Relaxed structures from a DFT study of a neutral Si atom on P's site in H-covered GaP(001)-2×2

They can include metastable forms and reference structures, such as a clean host or a free molecule. Learned potentials proposed many of the starting structures, and made any amorphous part.

A slab (Ga56H16P63Si), relaxed in r2SCAN+rVV10 with the first 28 atoms held:
136
Lattice="10.8736 0 0 0 10.8736 0 0 0 32.5" pbc="T T F"
H 0.59 0.59 6
H 6.027 0.59 6
H 2.128 2.128 6
H 7.565 2.128 6
H 4.846 4.846 6
H 10.283 4.846 6
H 0.59 6.027 6
H 6.027 6.027 6
H 2.128 7.565 6
H 7.565 7.565 6
H 4.846 10.283 6
H 10.283 10.283 6
P 1.359 1.359 6.929
P 6.796 1.359 6.929
P 4.078 4.078 6.929
P 9.514 4.078 6.929
P 1.359 6.796 6.929
P 6.796 6.796 6.929
P 4.078 9.514 6.929
P 9.514 9.514 6.929
Ga 2.718 0 8.288
Ga 8.155 0 8.288
Ga 0 2.718 8.288
Ga 5.437 2.718 8.288
Ga 2.718 5.437 8.288
Ga 8.155 5.437 8.288
Ga 0 8.155 8.288
Ga 5.437 8.155 8.288
P 4.072 1.39 9.647
P 9.505 1.394 9.645
P 1.39 4.072 9.646
P 6.83 4.069 9.646
P 4.068 6.831 9.644
P 9.509 6.827 9.647
P 1.394 9.505 9.646
P 6.826 9.509 9.646
Ga 0.026 0.027 10.974
Ga 5.463 0.026 10.991
Ga 2.774 2.775 11.028
Ga 8.211 2.774 11.039
Ga 0.027 5.463 10.99
Ga 5.462 5.465 10.974
Ga 2.775 8.21 11.039
Ga 8.21 8.211 11.028
P 1.39 1.392 12.34
P 6.825 6.83 12.339
P 6.83 1.393 12.36
P 4.126 4.131 12.373
P 9.563 4.126 12.394
P 1.395 6.829 12.36
P 4.127 9.561 12.394
P 9.564 9.565 12.373
Ga 8.197 0.039 13.729
Ga 2.742 0.05 13.724
Ga 0.052 2.743 13.728
Ga 5.476 2.764 13.724
Ga 2.761 5.477 13.732
Ga 8.176 5.488 13.723
Ga 0.041 8.198 13.724
Ga 5.488 8.18 13.732
P 4.102 1.416 15.074
P 9.564 1.389 15.095
P 1.412 4.102 15.089
P 6.826 4.127 15.088
P 4.127 6.826 15.097
P 9.537 6.851 15.074
P 6.851 9.541 15.089
P 1.388 9.565 15.088
Ga 5.473 0.048 16.401
Ga 8.195 2.762 16.422
Ga 0.027 5.476 16.401
Ga 2.757 8.2 16.424
Ga 0.039 0.036 16.486
Ga 2.762 2.753 16.48
Ga 5.478 5.472 16.489
Ga 8.205 8.196 16.48
P 1.382 6.83 17.747
P 6.832 1.398 17.764
P 9.555 4.121 17.768
P 4.123 9.571 17.752
P 1.401 1.398 17.864
P 4.111 4.108 17.856
P 6.846 6.842 17.851
P 9.556 9.553 17.869
Ga 8.162 0.08 19.174
Ga 5.51 2.723 19.179
Ga 0.002 2.79 19.174
Ga 8.23 5.445 19.179
Ga 2.728 5.528 19.154
Ga 0.083 8.157 19.181
Ga 5.428 8.223 19.154
Ga 2.795 10.872 19.181
P 4.173 1.342 20.547
P 6.908 4.046 20.539
P 1.344 4.174 20.529
P 9.612 6.781 20.547
P 1.449 9.504 20.545
P 6.78 9.61 20.53
P 9.498 1.455 20.554
Si 4.059 6.894 20.569
Ga 0.045 0.035 21.737
Ga 2.759 2.771 21.741
Ga 5.492 5.463 21.723
Ga 8.184 8.196 21.741
Ga 5.48 0.023 22.052
Ga 8.19 2.765 22.054
Ga 0.057 5.474 22.052
Ga 2.758 8.196 22.062
P 1.405 1.399 23.036
P 4.135 4.104 23.045
P 6.851 6.819 23.045
P 9.556 9.55 23.037
P 6.832 1.397 23.498
P 9.557 4.123 23.499
P 1.383 6.848 23.517
P 4.107 9.571 23.517
Ga 2.698 0.27 24.634
Ga 0.108 2.544 24.605
Ga 5.25 2.812 24.633
Ga 2.98 5.415 24.597
Ga 8.144 5.706 24.633
Ga 5.54 7.975 24.597
Ga 10.685 8.257 24.634
Ga 8.411 10.848 24.606
P 2.034 3.489 25.743
P 6.203 4.752 25.746
P 7.466 8.921 25.744
P 0.759 10.196 25.747
P 10.067 0.888 26.043
P 4.637 6.318 26.042
P 3.59 1.924 26.081
P 9.031 7.366 26.082
H 1.682 3.834 27.07
H 6.529 4.426 27.083
H 7.121 9.273 27.07
H 1.089 9.867 27.083

A slab (Ga56H16P63Si), relaxed in r2SCAN+rVV10 with the first 28 atoms held:
136
Lattice="10.8736 0 0 0 10.8736 0 0 0 32.5" pbc="T T F"
H 0.59 0.59 6
H 6.027 0.59 6
H 2.128 2.128 6
H 7.565 2.128 6
H 4.846 4.846 6
H 10.283 4.846 6
H 0.59 6.027 6
H 6.027 6.027 6
H 2.128 7.565 6
H 7.565 7.565 6
H 4.846 10.283 6
H 10.283 10.283 6
P 1.359 1.359 6.929
P 6.796 1.359 6.929
P 4.078 4.078 6.929
P 9.514 4.078 6.929
P 1.359 6.796 6.929
P 6.796 6.796 6.929
P 4.078 9.514 6.929
P 9.514 9.514 6.929
Ga 2.718 0 8.288
Ga 8.155 0 8.288
Ga 0 2.718 8.288
Ga 5.437 2.718 8.288
Ga 2.718 5.437 8.288
Ga 8.155 5.437 8.288
Ga 0 8.155 8.288
Ga 5.437 8.155 8.288
P 4.071 1.392 9.646
P 9.506 1.392 9.647
P 1.392 4.071 9.646
P 6.828 4.069 9.646
P 4.07 6.827 9.646
P 9.51 6.827 9.647
P 1.392 9.506 9.646
P 6.827 9.509 9.646
Ga 0.025 0.025 10.979
Ga 5.464 0.029 10.987
Ga 2.774 2.774 11.032
Ga 8.206 2.771 11.037
Ga 0.029 5.463 10.987
Ga 5.462 5.461 10.982
Ga 2.771 8.206 11.037
Ga 8.21 8.21 11.029
P 1.39 1.39 12.345
P 6.829 6.829 12.345
P 6.829 1.39 12.363
P 4.126 4.125 12.383
P 9.563 4.125 12.381
P 1.39 6.828 12.363
P 4.125 9.562 12.381
P 9.563 9.562 12.382
Ga 2.745 0.041 13.723
Ga 8.194 0.037 13.736
Ga 0.041 2.744 13.723
Ga 5.476 2.755 13.737
Ga 2.756 5.476 13.737
Ga 8.19 5.485 13.722
Ga 0.037 8.193 13.736
Ga 5.485 8.189 13.722
P 4.097 1.398 15.084
P 9.562 1.39 15.099
P 1.399 4.096 15.083
P 6.838 4.13 15.082
P 4.13 6.838 15.084
P 9.539 6.845 15.099
P 6.845 9.538 15.097
P 1.391 9.561 15.097
Ga 5.474 0.041 16.426
Ga 8.187 2.758 16.432
Ga 0.044 5.472 16.426
Ga 2.757 8.188 16.432
Ga 0.037 0.034 16.487
Ga 2.766 2.768 16.472
Ga 5.463 5.461 16.465
Ga 8.194 8.195 16.492
P 6.844 1.385 17.781
P 9.553 4.116 17.774
P 1.385 6.844 17.781
P 4.116 9.553 17.774
P 1.397 1.397 17.867
Si 4.117 4.117 17.9
P 6.831 6.831 17.866
P 9.553 9.553 17.878
Ga 2.799 0.01 19.184
Ga 8.163 0.074 19.182
Ga 5.508 2.714 19.183
Ga 0.005 2.793 19.184
Ga 8.225 5.437 19.183
Ga 2.722 5.515 19.183
Ga 0.068 8.156 19.183
Ga 5.431 8.219 19.184
P 1.453 9.498 20.542
P 6.777 9.605 20.541
P 4.184 1.324 20.571
P 9.495 1.456 20.556
P 6.902 4.048 20.555
P 1.327 4.182 20.555
P 9.607 6.774 20.556
P 4.045 6.907 20.571
Ga 0.044 0.036 21.744
Ga 2.752 2.761 21.732
Ga 5.478 5.47 21.731
Ga 8.186 8.194 21.744
Ga 5.479 0.017 22.07
Ga 8.192 2.773 22.071
Ga 0.037 5.458 22.071
Ga 2.751 8.214 22.071
P 1.399 1.399 23.042
P 4.115 4.115 23.033
P 6.831 6.831 23.042
P 9.552 9.552 23.038
P 6.836 1.394 23.501
P 9.552 4.115 23.523
P 1.394 6.836 23.501
P 4.115 9.552 23.523
Ga 2.691 0.261 24.626
Ga 0.107 2.537 24.626
Ga 5.256 2.821 24.612
Ga 2.975 5.41 24.613
Ga 8.124 5.694 24.626
Ga 5.539 7.97 24.626
Ga 10.692 8.259 24.62
Ga 8.412 10.846 24.62
P 2.035 3.484 25.743
P 6.196 4.747 25.743
P 7.468 8.919 25.743
P 0.763 10.186 25.743
P 10.07 0.878 26.052
P 3.602 1.919 26.052
P 4.629 6.312 26.052
P 9.035 7.353 26.052
H 1.701 3.825 27.075
H 6.529 4.406 27.075
H 7.134 9.258 27.075
H 1.097 9.846 27.075

A slab (Ga56H16P63Si, net moment 0.9 μB), relaxed in r2SCAN+rVV10 with the first 28 atoms held:
136
Lattice="10.8736 0 0 0 10.8736 0 0 0 32.5" pbc="T T F"
H 0.59 0.59 6
H 6.027 0.59 6
H 2.128 2.128 6
H 7.565 2.128 6
H 4.846 4.846 6
H 10.283 4.846 6
H 0.59 6.027 6
H 6.027 6.027 6
H 2.128 7.565 6
H 7.565 7.565 6
H 4.846 10.283 6
H 10.283 10.283 6
P 1.359 1.359 6.929
P 6.796 1.359 6.929
P 4.078 4.078 6.929
P 9.514 4.078 6.929
P 1.359 6.796 6.929
P 6.796 6.796 6.929
P 4.078 9.514 6.929
P 9.514 9.514 6.929
Ga 2.718 0 8.288
Ga 8.155 0 8.288
Ga 0 2.718 8.288
Ga 5.437 2.718 8.288
Ga 2.718 5.437 8.288
Ga 8.155 5.437 8.288
Ga 0 8.155 8.288
Ga 5.437 8.155 8.288
P 4.075 1.388 9.645
P 9.502 1.394 9.646
P 1.39 4.073 9.646
P 6.831 4.066 9.645
P 4.067 6.829 9.646
P 9.51 6.826 9.646
P 1.393 9.504 9.646
P 6.825 9.512 9.645
Ga 0.022 0.025 10.974
Ga 5.464 0.027 10.996
Ga 2.778 2.774 11.024
Ga 8.21 2.773 11.046
Ga 0.027 5.463 10.992
Ga 5.462 5.458 10.974
Ga 2.772 8.209 11.042
Ga 8.211 8.214 11.024
P 1.392 1.391 12.325
P 6.828 6.828 12.325
P 6.829 1.392 12.369
P 4.127 4.125 12.376
P 9.565 4.128 12.397
P 1.392 6.828 12.368
P 4.124 9.561 12.396
P 9.562 9.563 12.376
Ga 8.197 0.036 13.742
Ga 2.732 0.054 13.722
Ga 0.063 2.74 13.721
Ga 5.473 2.759 13.741
Ga 2.761 5.472 13.736
Ga 8.178 5.5 13.721
Ga 0.035 8.196 13.736
Ga 5.49 8.168 13.721
P 4.087 1.404 15.081
P 9.579 1.396 15.08
P 1.414 4.099 15.095
P 6.833 4.142 15.079
P 4.129 6.822 15.097
P 9.536 6.851 15.097
P 6.84 9.523 15.079
P 1.386 9.565 15.095
Ga 5.472 0.035 16.407
Ga 8.194 2.759 16.412
Ga 0.038 5.473 16.419
Ga 2.756 8.194 16.425
Ga 0.03 0.039 16.494
Ga 2.764 2.756 16.499
Ga 5.478 5.465 16.494
Ga 8.191 8.203 16.499
Si 6.835 1.396 17.757
P 9.559 4.121 17.764
P 1.396 6.833 17.767
P 4.112 9.548 17.765
P 1.397 1.396 17.87
P 4.115 4.118 17.88
P 6.834 6.833 17.87
P 9.555 9.552 17.881
Ga 2.802 0.006 19.182
Ga 8.152 0.085 19.204
Ga 5.515 2.707 19.203
Ga 10.866 2.787 19.181
Ga 8.231 5.434 19.181
Ga 2.721 5.516 19.185
Ga 0.074 8.151 19.185
Ga 5.439 8.233 19.181
P 1.34 4.168 20.538
P 1.455 9.497 20.538
P 4.162 1.341 20.571
P 9.508 1.451 20.571
P 6.887 4.07 20.555
P 9.609 6.773 20.553
P 4.059 6.894 20.553
P 6.784 9.594 20.557
Ga 0.053 0.033 21.758
Ga 2.742 2.76 21.758
Ga 5.48 5.479 21.756
Ga 8.189 8.186 21.759
Ga 5.483 0.023 22.063
Ga 8.187 2.769 22.064
Ga 0.047 5.462 22.062
Ga 2.749 8.204 22.062
P 4.115 4.116 23.041
P 9.555 9.55 23.042
P 1.398 1.396 23.058
P 6.834 6.832 23.059
P 6.835 1.396 23.501
P 9.555 4.116 23.509
P 1.398 6.833 23.499
P 4.115 9.55 23.51
Ga 2.695 0.257 24.634
Ga 0.101 2.536 24.633
Ga 5.257 2.821 24.621
Ga 2.976 5.408 24.624
Ga 8.129 5.689 24.634
Ga 5.541 7.976 24.634
Ga 10.694 8.258 24.624
Ga 8.413 10.845 24.622
P 2.033 3.481 25.747
P 7.471 8.92 25.749
P 0.764 10.184 25.748
P 6.2 4.745 25.75
P 10.067 0.876 26.057
P 3.604 1.917 26.057
P 4.632 6.313 26.055
P 9.038 7.352 26.055
H 1.702 3.822 27.079
H 6.527 4.402 27.083
H 7.144 9.261 27.082
H 1.095 9.844 27.08

A slab (Ga56H16P63Si, net moment 0.8 μB), relaxed in r2SCAN+rVV10 with the first 28 atoms held:
136
Lattice="10.8736 0 0 0 10.8736 0 0 0 32.5" pbc="T T F"
H 0.59 0.59 6
H 6.027 0.59 6
H 2.128 2.128 6
H 7.565 2.128 6
H 4.846 4.846 6
H 10.283 4.846 6
H 0.59 6.027 6
H 6.027 6.027 6
H 2.128 7.565 6
H 7.565 7.565 6
H 4.846 10.283 6
H 10.283 10.283 6
P 1.359 1.359 6.929
P 6.796 1.359 6.929
P 4.078 4.078 6.929
P 9.514 4.078 6.929
P 1.359 6.796 6.929
P 6.796 6.796 6.929
P 4.078 9.514 6.929
P 9.514 9.514 6.929
Ga 2.718 0 8.288
Ga 8.155 0 8.288
Ga 0 2.718 8.288
Ga 5.437 2.718 8.288
Ga 2.718 5.437 8.288
Ga 8.155 5.437 8.288
Ga 0 8.155 8.288
Ga 5.437 8.155 8.288
P 4.073 1.387 9.648
P 9.505 1.394 9.648
P 1.388 4.073 9.636
P 6.83 4.069 9.65
P 4.068 6.83 9.647
P 9.512 6.826 9.647
P 6.825 9.51 9.635
P 1.392 9.507 9.65
Ga 0.022 0.026 10.985
Ga 5.463 0.015 10.988
Ga 2.762 2.77 11.022
Ga 0.032 5.459 10.988
Ga 5.461 5.463 10.987
Ga 2.771 8.207 11.047
Ga 8.206 8.216 11.021
Ga 8.208 2.772 11.05
P 6.833 6.842 12.332
P 1.387 1.392 12.35
P 6.819 1.377 12.354
P 4.113 4.116 12.367
P 9.572 4.134 12.387
P 1.391 6.825 12.369
P 4.124 9.56 12.402
P 9.559 9.561 12.38
Ga 2.737 0.047 13.738
Ga 8.19 0.039 13.739
Ga 0.04 2.745 13.74
Ga 5.474 2.753 13.726
Ga 2.763 5.469 13.741
Ga 8.169 5.482 13.725
Ga 0.034 8.193 13.738
Ga 5.486 8.169 13.74
P 4.091 1.406 15.095
P 9.563 1.38 15.106
P 1.407 4.101 15.099
Si 6.817 4.129 15.1
P 4.118 6.826 15.109
P 9.538 6.852 15.092
P 6.843 9.536 15.098
P 1.382 9.561 15.1
Ga 5.469 0.038 16.423
Ga 8.185 2.752 16.441
Ga 0.023 5.468 16.422
Ga 2.751 8.194 16.432
Ga 0.033 0.032 16.498
Ga 2.758 2.761 16.499
Ga 5.473 5.463 16.514
Ga 8.186 8.186 16.498
P 6.834 1.38 17.787
P 9.557 4.107 17.788
P 1.387 6.829 17.773
P 4.111 9.553 17.777
P 1.39 1.398 17.873
P 4.093 4.123 17.896
P 6.818 6.848 17.89
P 9.543 9.551 17.877
Ga 2.789 0.006 19.186
Ga 8.149 0.066 19.201
Ga 5.5 2.714 19.181
Ga 0 2.791 19.199
Ga 8.226 5.442 19.18
Ga 2.703 5.511 19.201
Ga 0.064 8.15 19.185
Ga 5.431 8.236 19.201
P 6.882 4.059 20.537
P 1.445 9.496 20.539
P 4.166 1.338 20.559
P 9.487 1.454 20.558
P 1.332 4.171 20.562
P 9.603 6.774 20.558
P 4.046 6.894 20.559
P 6.77 9.607 20.563
Ga 0.035 0.032 21.747
Ga 5.471 5.469 21.743
Ga 2.749 2.758 21.753
Ga 8.183 8.192 21.754
Ga 5.475 0.032 22.073
Ga 8.173 2.768 22.063
Ga 0.035 5.465 22.072
Ga 2.737 8.204 22.066
P 1.389 1.395 23.042
P 4.112 4.116 23.043
P 6.825 6.828 23.043
P 9.546 9.551 23.043
P 6.826 1.401 23.506
P 9.54 4.115 23.506
P 1.388 6.836 23.504
P 4.105 9.553 23.505
Ga 2.681 0.257 24.626
Ga 0.095 2.536 24.621
Ga 5.249 2.825 24.628
Ga 2.968 5.409 24.621
Ga 8.116 5.692 24.628
Ga 5.532 7.973 24.621
Ga 10.685 8.26 24.626
Ga 8.405 10.846 24.622
P 2.021 3.483 25.738
P 6.19 4.751 25.748
P 7.458 8.92 25.738
P 0.755 10.187 25.744
P 10.06 0.881 26.049
P 3.589 1.916 26.05
P 9.026 7.352 26.049
P 4.622 6.32 26.05
H 1.685 3.821 27.069
H 6.524 4.417 27.081
H 7.12 9.257 27.07
H 1.09 9.852 27.077

A slab (Ga56H16P63Si, net moment 0.9 μB), relaxed in r2SCAN+rVV10 with the first 28 atoms held:
136
Lattice="10.8736 0 0 0 10.8736 0 0 0 32.5" pbc="T T F"
H 0.59 0.59 6
H 6.027 0.59 6
H 2.128 2.128 6
H 7.565 2.128 6
H 4.846 4.846 6
H 10.283 4.846 6
H 0.59 6.027 6
H 6.027 6.027 6
H 2.128 7.565 6
H 7.565 7.565 6
H 4.846 10.283 6
H 10.283 10.283 6
P 1.359 1.359 6.929
P 6.796 1.359 6.929
P 4.078 4.078 6.929
P 9.514 4.078 6.929
P 1.359 6.796 6.929
P 6.796 6.796 6.929
P 4.078 9.514 6.929
P 9.514 9.514 6.929
Ga 2.718 0 8.288
Ga 8.155 0 8.288
Ga 0 2.718 8.288
Ga 5.437 2.718 8.288
Ga 2.718 5.437 8.288
Ga 8.155 5.437 8.288
Ga 0 8.155 8.288
Ga 5.437 8.155 8.288
P 4.073 1.386 9.648
P 9.505 1.393 9.648
P 1.388 4.073 9.636
P 6.83 4.068 9.649
P 4.068 6.83 9.647
P 9.512 6.826 9.647
P 6.825 9.51 9.635
P 1.393 9.506 9.65
Ga 0.023 0.026 10.985
Ga 5.463 0.014 10.987
Ga 2.762 2.77 11.022
Ga 0.033 5.459 10.988
Ga 5.461 5.462 10.988
Ga 2.772 8.207 11.046
Ga 8.206 8.215 11.021
Ga 8.208 2.772 11.051
P 1.388 1.391 12.35
P 6.834 6.841 12.332
P 6.819 1.376 12.353
P 4.113 4.115 12.367
P 9.572 4.134 12.386
P 1.392 6.825 12.369
P 4.124 9.559 12.402
P 9.56 9.561 12.38
Ga 2.738 0.047 13.738
Ga 8.19 0.039 13.738
Ga 0.041 2.745 13.739
Ga 5.474 2.751 13.728
Ga 2.764 5.468 13.741
Ga 8.171 5.483 13.727
Ga 0.035 8.193 13.738
Ga 5.487 8.169 13.74
P 4.091 1.404 15.094
P 9.562 1.382 15.105
P 1.408 4.1 15.098
Si 6.817 4.129 15.097
P 4.12 6.824 15.108
P 9.539 6.853 15.092
P 6.844 9.536 15.098
P 1.383 9.561 15.099
Ga 5.47 0.038 16.423
Ga 8.186 2.753 16.445
Ga 0.025 5.468 16.421
Ga 2.752 8.193 16.433
Ga 0.033 0.032 16.498
Ga 2.759 2.76 16.499
Ga 5.475 5.462 16.517
Ga 8.187 8.186 16.497
P 6.834 1.38 17.787
P 9.558 4.108 17.788
P 1.389 6.828 17.772
P 4.112 9.552 17.777
P 1.391 1.398 17.872
P 4.094 4.122 17.896
P 6.82 6.848 17.89
P 9.544 9.55 17.876
Ga 2.79 0.005 19.186
Ga 8.15 0.065 19.201
Ga 5.501 2.713 19.182
Ga 0.001 2.79 19.199
Ga 8.227 5.443 19.182
Ga 2.704 5.511 19.201
Ga 0.065 8.15 19.185
Ga 5.432 8.236 19.201
P 6.883 4.058 20.537
P 1.446 9.495 20.538
P 4.167 1.338 20.559
P 9.488 1.453 20.558
P 1.333 4.17 20.561
P 9.604 6.775 20.559
P 4.048 6.893 20.558
P 6.771 9.607 20.563
Ga 0.036 0.031 21.747
Ga 5.473 5.468 21.743
Ga 2.749 2.758 21.754
Ga 8.184 8.192 21.754
Ga 5.476 0.032 22.073
Ga 8.175 2.767 22.063
Ga 0.036 5.465 22.072
Ga 2.739 8.204 22.066
P 1.39 1.394 23.043
P 4.113 4.115 23.044
P 6.826 6.828 23.044
P 9.548 9.551 23.043
P 6.827 1.4 23.506
P 9.541 4.114 23.507
P 1.389 6.835 23.505
P 4.106 9.552 23.505
Ga 2.682 0.256 24.626
Ga 0.096 2.536 24.622
Ga 5.251 2.825 24.628
Ga 2.969 5.409 24.622
Ga 8.117 5.691 24.628
Ga 5.533 7.973 24.622
Ga 10.687 8.26 24.626
Ga 8.406 10.846 24.622
P 2.022 3.483 25.739
P 6.192 4.75 25.749
P 7.459 8.919 25.739
P 0.756 10.186 25.745
P 10.061 0.881 26.05
P 3.591 1.915 26.049
P 9.027 7.351 26.05
P 4.623 6.319 26.05
H 1.686 3.82 27.07
H 6.526 4.416 27.082
H 7.123 9.255 27.07
H 1.091 9.852 27.077

A slab (Ga56H16P63Si, net moment 0.8 μB), relaxed in r2SCAN+rVV10 with the first 28 atoms held:
136
Lattice="10.8736 0 0 0 10.8736 0 0 0 32.5" pbc="T T F"
H 0.59 0.59 6
H 6.027 0.59 6
H 2.128 2.128 6
H 7.565 2.128 6
H 4.846 4.846 6
H 10.283 4.846 6
H 0.59 6.027 6
H 6.027 6.027 6
H 2.128 7.565 6
H 7.565 7.565 6
H 4.846 10.283 6
H 10.283 10.283 6
P 1.359 1.359 6.929
P 6.796 1.359 6.929
P 4.078 4.078 6.929
P 9.514 4.078 6.929
P 1.359 6.796 6.929
P 6.796 6.796 6.929
P 4.078 9.514 6.929
P 9.514 9.514 6.929
Ga 2.718 0 8.288
Ga 8.155 0 8.288
Ga 0 2.718 8.288
Ga 5.437 2.718 8.288
Ga 2.718 5.437 8.288
Ga 8.155 5.437 8.288
Ga 0 8.155 8.288
Ga 5.437 8.155 8.288
P 4.073 1.388 9.636
P 1.387 4.073 9.648
P 6.83 4.068 9.647
P 4.069 6.83 9.65
P 9.51 6.825 9.636
P 1.393 9.505 9.648
P 6.826 9.512 9.647
P 9.507 1.392 9.651
Ga 0.026 0.022 10.985
Ga 5.459 0.032 10.988
Ga 2.769 2.762 11.022
Ga 8.207 2.771 11.046
Ga 0.015 5.463 10.988
Ga 5.463 5.46 10.987
Ga 8.215 8.206 11.021
Ga 2.771 8.208 11.05
P 6.842 6.833 12.332
P 1.392 1.387 12.35
P 6.825 1.391 12.369
P 4.116 4.113 12.367
P 9.56 4.124 12.402
P 1.377 6.819 12.354
P 4.134 9.572 12.387
P 9.561 9.559 12.38
Ga 2.745 0.04 13.74
Ga 8.193 0.034 13.738
Ga 0.046 2.737 13.738
Ga 5.468 2.762 13.741
Ga 2.753 5.474 13.726
Ga 8.169 5.486 13.74
Ga 0.038 8.189 13.739
Ga 5.481 8.168 13.725
P 4.1 1.407 15.1
P 9.561 1.382 15.102
P 1.405 4.092 15.094
P 6.826 4.117 15.108
Si 4.129 6.816 15.103
P 9.536 6.843 15.1
P 6.851 9.538 15.091
P 1.379 9.563 15.105
Ga 5.468 0.022 16.421
Ga 8.192 2.751 16.432
Ga 0.039 5.468 16.423
Ga 2.75 8.186 16.44
Ga 0.033 0.031 16.498
Ga 2.759 2.76 16.499
Ga 5.465 5.471 16.513
Ga 8.184 8.187 16.498
P 6.828 1.387 17.773
P 9.552 4.111 17.777
P 1.379 6.834 17.787
P 4.106 9.557 17.788
P 1.398 1.39 17.873
P 4.123 4.093 17.896
P 6.847 6.818 17.89
P 9.55 9.543 17.877
Ga 2.796 0.006 19.199
Ga 8.155 0.069 19.185
Ga 5.504 2.697 19.2
Ga -0.001 2.783 19.185
Ga 8.241 5.437 19.2
Ga 2.719 5.506 19.18
Ga 0.059 8.142 19.201
Ga 5.436 8.22 19.18
P 6.89 4.049 20.544
P 1.34 4.163 20.544
P 1.45 9.489 20.543
P 6.777 9.599 20.543
P 4.173 1.329 20.577
P 9.492 1.448 20.553
P 9.61 6.767 20.578
P 4.055 6.885 20.551
Ga 0.039 0.027 21.746
Ga 5.476 5.463 21.742
Ga 2.75 2.757 21.753
Ga 8.183 8.191 21.753
Ga 5.485 0.014 22.072
Ga 8.182 2.758 22.066
Ga 0.052 5.455 22.072
Ga 2.746 8.194 22.063
P 1.394 1.389 23.042
P 4.115 4.112 23.043
P 6.828 6.825 23.043
P 9.55 9.546 23.042
P 6.835 1.388 23.504
P 9.552 4.105 23.505
P 1.4 6.826 23.506
P 4.114 9.54 23.506
Ga 2.689 0.248 24.621
Ga 0.103 2.528 24.626
Ga 5.256 2.815 24.621
Ga 2.978 5.402 24.627
Ga 8.125 5.685 24.621
Ga 5.538 7.963 24.628
Ga 10.693 8.252 24.621
Ga 8.413 10.838 24.626
P 2.031 3.474 25.74
P 6.201 4.739 25.742
P 7.467 8.91 25.74
P 0.764 10.177 25.741
P 3.599 1.905 26.046
P 9.035 7.342 26.046
P 10.07 0.871 26.053
P 4.634 6.306 26.057
H 1.697 3.808 27.073
H 6.54 4.4 27.072
H 7.133 9.245 27.073
H 1.101 9.839 27.072

A slab (Ga56H16P63Si, net moment 0.9 μB), relaxed in r2SCAN+rVV10 with the first 28 atoms held:
136
Lattice="10.8736 0 0 0 10.8736 0 0 0 32.5" pbc="T T F"
H 0.59 0.59 6
H 6.027 0.59 6
H 2.128 2.128 6
H 7.565 2.128 6
H 4.846 4.846 6
H 10.283 4.846 6
H 0.59 6.027 6
H 6.027 6.027 6
H 2.128 7.565 6
H 7.565 7.565 6
H 4.846 10.283 6
H 10.283 10.283 6
P 1.359 1.359 6.929
P 6.796 1.359 6.929
P 4.078 4.078 6.929
P 9.514 4.078 6.929
P 1.359 6.796 6.929
P 6.796 6.796 6.929
P 4.078 9.514 6.929
P 9.514 9.514 6.929
Ga 2.718 0 8.288
Ga 8.155 0 8.288
Ga 0 2.718 8.288
Ga 5.437 2.718 8.288
Ga 2.718 5.437 8.288
Ga 8.155 5.437 8.288
Ga 0 8.155 8.288
Ga 5.437 8.155 8.288
P 4.073 1.388 9.636
P 1.386 4.073 9.647
P 6.83 4.068 9.647
P 4.068 6.83 9.65
P 9.51 6.825 9.635
P 1.393 9.505 9.648
P 6.826 9.512 9.647
P 9.506 1.393 9.65
Ga 0.026 0.023 10.985
Ga 5.459 0.033 10.988
Ga 2.769 2.762 11.022
Ga 8.206 2.772 11.046
Ga 0.014 5.463 10.988
Ga 5.462 5.461 10.988
Ga 8.215 8.206 11.021
Ga 2.771 8.208 11.05
P 1.391 1.388 12.35
P 6.841 6.834 12.332
P 6.825 1.392 12.369
P 4.115 4.113 12.367
P 9.559 4.124 12.402
P 1.376 6.819 12.353
P 4.134 9.572 12.386
P 9.561 9.56 12.38
Ga 2.745 0.041 13.739
Ga 8.194 0.036 13.738
Ga 0.046 2.737 13.738
Ga 5.467 2.763 13.74
Ga 2.752 5.475 13.728
Ga 8.169 5.488 13.74
Ga 0.038 8.189 13.738
Ga 5.482 8.17 13.727
P 4.1 1.408 15.1
P 9.561 1.382 15.101
P 1.404 4.092 15.093
P 6.825 4.119 15.107
Si 4.129 6.817 15.099
P 9.536 6.844 15.099
P 6.852 9.539 15.09
P 1.381 9.562 15.103
Ga 5.469 0.023 16.421
Ga 8.192 2.753 16.433
Ga 0.039 5.469 16.422
Ga 2.751 8.187 16.444
Ga 0.034 0.031 16.498
Ga 2.758 2.761 16.499
Ga 5.464 5.473 16.516
Ga 8.184 8.188 16.497
P 6.828 1.389 17.772
P 9.552 4.112 17.777
P 1.379 6.834 17.787
P 4.107 9.558 17.788
P 1.398 1.391 17.872
P 4.122 4.094 17.895
P 6.848 6.819 17.89
P 9.55 9.544 17.876
Ga 2.796 0.007 19.199
Ga 8.155 0.07 19.185
Ga 5.505 2.698 19.201
Ga -0.001 2.784 19.185
Ga 8.241 5.438 19.201
Ga 2.718 5.507 19.182
Ga 0.059 8.143 19.201
Ga 5.436 8.221 19.181
P 6.89 4.05 20.543
P 1.34 4.164 20.544
P 1.45 9.49 20.543
P 6.777 9.601 20.543
P 4.173 1.33 20.576
P 9.492 1.449 20.553
P 9.61 6.768 20.578
P 4.056 6.886 20.551
Ga 0.039 0.028 21.747
Ga 5.477 5.464 21.743
Ga 2.749 2.758 21.753
Ga 8.183 8.192 21.754
Ga 5.485 0.015 22.072
Ga 8.183 2.759 22.066
Ga 0.052 5.456 22.072
Ga 2.747 8.195 22.063
P 1.394 1.39 23.042
P 4.115 4.113 23.043
P 6.828 6.826 23.043
P 9.551 9.547 23.043
P 6.835 1.389 23.504
P 9.552 4.106 23.505
P 1.4 6.827 23.506
P 4.114 9.541 23.506
Ga 2.689 0.249 24.621
Ga 0.103 2.529 24.626
Ga 5.256 2.816 24.621
Ga 2.978 5.404 24.628
Ga 8.125 5.686 24.621
Ga 5.538 7.964 24.628
Ga 10.693 8.253 24.621
Ga 8.413 10.839 24.626
P 2.031 3.475 25.74
P 6.202 4.74 25.743
P 7.467 8.911 25.74
P 0.764 10.177 25.741
P 3.599 1.906 26.046
P 9.036 7.342 26.046
P 10.07 0.872 26.053
P 4.634 6.307 26.057
H 1.697 3.808 27.074
H 6.541 4.401 27.074
H 7.134 9.245 27.074
H 1.101 9.841 27.073
